We ran HSE06 on CdTl2MgF6 (P4/mmm, No. 123) (external pressure of 3 GPa) and found that its calculated direct band gap is 5.112 eV and its hole effective mass mh* harmonically averaged over directions is 1.665 m_0. We ran r2SCANh on Sn3PtS2Se6 (P2/m) and found that its calculated direct band gap is 1.333 eV. We ran HSE06 on C4H7BrINTe2 (Cc) (at 3 GPa) and found that its calculated direct band gap is 2.459 eV and its hole effective mass mh* harmonically averaged over directions is 2.312 m_0. When MgBeZn2Se4 (I-42m) is calculated with N12-SX, the calculated direct band gap is 3.275 eV. We ran HSE06 on Zn2BePbSe4 (P3m1, No. 156) and found that its calculated direct band gap is 1.899 eV and its hole effective mass mh* harmonically averaged over directions is 0.446 m_0. We ran PBEsol on Al4CN2Se (I-42m, No. 121) and found that its calculated direct band gap is 0.370 eV. We ran PBEsol on AlCdCuSe3 (Cm, No. 8) and found that its calculated direct band gap is 0.192 eV. When Ba3Ge4 (Cmmm, No. 65) (-1.5% biaxial (001) strain at constant perpendicular cell length) is calculated with r2SCAN (remark: doubtful: the gap is so narrow that the bands may be crossed or inverted), the calculated direct band gap is 0.108 eV. We ran HSE06 on AlIn2B2N5 (R3m, No. 160) and found that its calculated direct band gap is 1.772 eV. We ran HSE06 on Al3Ga2AsSb4 (Cm, No. 8) and found that its calculated direct band gap is 1.127 eV. We ran PBEsol on Ba5Se4Te (I4/m, No. 87) and found that its calculated direct band gap is 1.776 eV. We ran LDA on C6H2I2N2O (P212121, No. 19) and found that its calculated direct band gap is 1.617 eV.